Calculated properties

compound & system & method & remark & result \\
\hline
Pd-for-N substitution in a suspended h-BN monolayer & - & HSE & the conduction band edge is a weakly bound state; such values missed their lab check & E_CBM - E(1+/0) 3.27 eV; E_CBM - E(0/1-) 0.73 eV \\
HfSiO₄ in non-crystalline form & reaction Hf-O + H2 → Hf-H + H-O of one molecule with one Hf-O bond, for cleavage of one 1.94 Å bond chosen for its low transition- and final-state energies, with attack on Hf bound to 7 O and the leaving O bridging 2 Hf at 122° & r²SCAN+rVV10 & not checked against measurements; a learned potential made the glass; other bonds change too; the search is unsure in glasses with a metal & energy of the pre-reaction complex relative to the gas-phase molecule and the bare glass 0.36 eV \\
Al(NMe2)3 adsorbed on bare C54-TiSi2(001) & coverage 0.64 × 10¹⁴ cm⁻², molecular state & rev-vdW-DF2 & not checked against measurements; the thin slab distorts; counts from the monomer, though the vapour can be largely dimers; the surface is metastable, as it has a lower form & adsorption energy E_ads (negative = exothermic) -2.93 eV \\
zinc blende InP & interstitial oxygen (Oᵢ) & r²SCAN+rVV10 with HSE06 band edges & a further charge may be stable; a lower state may be missing & sole stable charge state 0.00 e \\
non-crystalline Al₂O₃ with 7.2 surface OH groups per square nanometer & methanesulfonic acid adsorbed, supercell area 1.11 nm², p_gas = 10 Pa & transition-state theory on ωB97M-V//r²SCAN+rVV10 & not checked against measurements; one patch of a glass that a learned potential made; the slab has a lower form & log10(θ) at adsorption-desorption equilibrium for the intact molecule, 250 °C, reactions ignored -1.0 \\
(001)-oriented polar orthorhombic Hf₀.₅Zr₀.₅O₂ (space group Pca2_1) between short-circuited (110)-oriented molybdenum electrodes & 8-cation-plane ordered alloy film, Mo (bcc) strained to match, abrupt contacts, up-polarized single-domain state, P vs. cubic fluorite, top contact with 1/6 added O per terminal cation & RPBE on r²SCAN+rVV10 geometries & the same calculation in HSE06 missed its lab check & conduction-band offset from the electrode Fermi level (P away from the interface) 1.47 eV; φ_Bn at the interface where P points from the film into the electrode 1.37 eV; φ_Bp at the interface where P points from the electrode into the film 2.69 eV; p-type Schottky barrier with polarisation pointing towards the interface 2.79 eV \\
hydroxylated (001) surface of monoclinic HfO₂ with 7.6 bridging OH groups per nm² & O atom (in ClMoO2; bonded to Mo, and to Hf of the surface) of the adsorbed product of the step O-H* + MoO2Cl2 → O-MoO2Cl* + HCl, at a coverage of 0.95/nm² & r²SCAN on r²SCAN+rVV10 geometries & the product may have lower forms & net Bader charge of the oxygen atom in the ground state -0.94 e; Bader charge of O with the core hole (hole charge included) -0.63 e; Bader electron gain ΔN of the adsorbate in response to core ionization (overestimates the transferred charge) 0.36 \\
hydrogen-terminated Si(111) surface & reaction BH3(g) + H* → BH2* + H2(g) (exchange with a surface group; the two bonds swap partners) at a surface Si atom, 1.15 nm² surface cell & r²SCAN+rVV10 & not checked against measurements & E_ads before reaction (negative = bound) -0.83 eV; reaction energy with both reactants and products at infinite separation 0.01 eV \\